Simulation summary

amorphous InGaZnO4 (cooled at 3 K/ps), O atom (bonded to 2 In and 2 Zn; 3.19 Å from the defect) at an O vacancy (charge 0; the missing O was bonded to 2 In, 1 Ga and 1 Zn; nearest metals Ga at 1.5 Å, Zn at 1.8 Å, In at 2.0 Å, In at 2.5 Å and Zn at 3.3 Å) | HSE06 on r²SCAN geometries (remark: such values missed their lab check; a learned potential made the glass) | ¹⁷O quadrupole coupling constant (C_Q): -1.74 MHz